DFT results

With optB86b-vdW on r²SCAN geometries, we obtain for Al migration by the vacancy mechanism in RuSi in Pm-3m (on Si's site, paired with a vacancy of Si, rich limits set by the pure elements or spontaneous vacancies, ignoring other compounds) (remark: the same calculation in r2SCAN missed its lab check; diffusion in real samples may be far faster) a diffusion activation energy at the equilibrium vacancy concentration under Ru-rich conditions of 2.40 eV and a diffusion activation energy at the equilibrium vacancy concentration under Si-rich conditions of 3.00 eV.
With B3LYP-D4/C-PCM, we obtain for INT2 for cleavage of the Ge-O bond of the GeO model cluster Ge(OH)-OGeOH by F⁻ in aqueous solution (3 further explicit waters, etchant at 1 mol/L, associative path; at this point: adduct) a d(Ge–O) for the bond to the leaving group of 1.887 Å.
Calculations on a surface N atom (bonded to H and Si, and to Sb of the adsorbate; accepting an H bond from N, donating an H bond to N; level with the adsorbate-free surface's top heavy atom) beside the adsorbed product of the step N-H* + Sb(NMe2)3 → N-Sb(NMe2)2* + HNMe2 on β-Si3N4(0001) with 6.0 NH2 and 6.0 NH per nm² (coverage 0.67 per nm²) with r²SCAN on r²SCAN+rVV10 geometries (remark: the product may have lower forms) yield a ground-state Bader charge of N of -1.75 e.
Calculations on HfO₂ in the orthorhombic Pbcn structure with 3.12% Al and 3.12% P substitution on the cation sublattice (stress-free, one quasi-random Hf30AlPO64 cell) with HSE06 on r²SCAN+rVV10 geometries (remark: not checked against measurements; a more distorted form of the stress-free polar phase is lower) yield a highest occupied state relative to that of the ferroelectric Pca2_1 phase (anion alignment) of -0.34 eV and a conduction band minimum relative to that of the polar Pca21 phase (aligned at the anions) of -0.31 eV.
Calculations on a Si DB backed by three O atoms near the Si(001)/SiO₂ interface (3.1 Å into the amorphous SiO2 from interface 1, total charge 0, reaction: Si• + HF → Si-F + H) with HISS (remark: one path at one site in one model; not checked against measurements) yield a forward activation energy of 1.03 eV.
Calculations on O-vacancy defect in an a-In-Y-O film composition of In:Y = 5:1 (atomic) (mean over sites, Fermi level at the conduction band minimum, against ½O2) with HSE06 (remark: a learned potential made the glass; not checked against measurements) yield a formation energy at charge +2 of 2.85 eV.
With LAK on r²SCAN geometries, we obtain for an O atom (bonded to 1 In and 3 Zn; 3.02 Å from the defect) at an O vacancy holding one H (charge -1; as H on metal; the missing O was bonded to 4 Zn; nearest metals Zn at 1.8 Å, Zn at 1.8 Å, Zn at 2.0 Å, Zn at 2.1 Å and Zn at 2.9 Å) in a-InZnO (In:Zn = 1:2) (remark: such values missed their lab check; a learned potential made the glass; it may ionize in a larger cell; metals trap two of the electrons, and in HSE06 such forms are almost never as stable as charge +1) a C_Q (e²qQ/h) of ¹⁷O of 1.29 MHz.
With r²SCAN+rVV10, we obtain for a single Pt adatom on a bare wurtzite ZnO (101̄0) slab (remark: this method missed its lab check on barriers; the adatom is metastable, as it's lower once it enters or rearranges the surface) an adatom migration barrier for hopping in the most favorable direction of 0.527 eV.
With r²SCAN, we obtain for S on Zr's site in rock-salt ZrN in Fm-3m (remark: not checked against measurements) a lowest principal elastic dipole moment (positive sign: defect expands the lattice) of 10.0 eV, a middle principal value of the elastic dipole tensor Pij (positive = expands the crystal) of 10.0 eV and a largest eigenvalue of the defect force-dipole tensor (positive when the defect expands the lattice) of 11.1 eV.
Calculations on Al on Zr's site in HfZrO4 in Pc (net spin 1 μB at charge 0 and 0 μB at charge -1) with r²SCAN (remark: the same atoms are lower as another defect; the host also self-traps holes; such energies were too low in their lab check) yield an optical ionization energy (vertical) for hole detrapping from charge 0 of 1.68 eV.
With HSE06 ΔSCF on r²SCAN+rVV10 geometries, we obtain for an O atom (bonded to O, and to Si of the surface) of intact adsorbed O3 on bare Si0.5Ge0.5(100), with buckled dimers (p(2×2)) (coverage 0.82 per nm²) (remark: not checked against measurements; one random arrangement of the alloy; at best metastable, as a reacted form is lower; less sure, as electrons probably drifted into a level that the hole pulls down) an O 1s binding energy shift relative to O bonded to O in gas-phase O₃ of -5.59 eV.
Calculations on a Zn atom (with a share of the trapped electrons; neighbours O at 1.97, 2.02 and 2.22 Å; nearest metal Ga at 2.44 Å; 2.02 Å from the defect) at an O vacancy with one H 2.4 Å away (charge -1; as H on metal; the missing O was bonded to 3 Ga; the metals nearest to the vacant site are Ga at 1.4 Å, Zn at 2.0 Å, Ga at 2.3 Å, Zn at 3.0 Å and Ga at 3.2 Å) in amorphous In-Ga-Zn oxide (In:Ga:Zn = 1:2:1) with HSE06 on r²SCAN geometries (remark: such values missed their lab check; a learned potential made the glass; metals trap two of the electrons, and in HSE06 such forms are almost never as stable as charge +1; the sign means little, as η is near 1) yield a ⁶⁷Zn quadrupole coupling constant (C_Q) of -29.5 MHz and a η (EFG) of 0.88.
Calculations on the first intermediate in the aqueous cleavage of the Si-N bond of Si(CH3)(NH2)2-NHSiH3 (a cluster model of SiCN) by HF with H3PO4 (3 further explicit waters, etchant at 1 mol/L, its parts already together, associative path; at this point: adduct) with ωB97M-V/SMD//B3LYP-D4 yield a Wiberg bond order between the central Si and the leaving N of 0.79, an intrinsic atomic orbital (IAO) charge on the Si center of 1.72 e, an IAO charge on the leaving N of -1.14 e and a Wiberg bond order (WBO) of the new silicon–fluorine bond of 0.46.
With transition-state theory on rev-vdW-DF2, we obtain for a single Sn adatom on one-layer MoTe₂ (remark: the same calculation in r2SCAN+rVV10 missed its lab check on barriers; relaxed in another spin state, of nearly the same energy; assumes that the spin changes freely along the path; functionals disagree on its spin; the prefactor is assumed, and may be tenfold off; only a scale, as the barrier is under 3 kT) a Γ_hop per path in the easiest direction at 250 °C of 1.2e+12 s⁻¹ and a Γ_hop per path in the easiest direction at 400 °C of 2.5e+12 s⁻¹.
With HSE06, we obtain for Y(Zr) in monoclinic zirconia in P2₁/c (with the pure elements as reservoirs) (remark: a hybrid suits this metal reservoir poorly; not checked against measurements) a ΔEf(q = +1) with the Fermi energy at the VBM of 1.65 eV.
Calculations on a Ga atom (neighbours O at 1.83, 1.85, 1.86 and 1.88 Å; nearest metal Ga at 2.92 Å) in amorphous-phase Ga₂O₃ (defect-free, quenched sample 5) with LAK ΔSCF on r²SCAN geometries (remark: not checked against measurements; a learned potential made the glass) yield a gallium 2p core-level binding energy minus its mean value in the film without defects of 0.39 eV.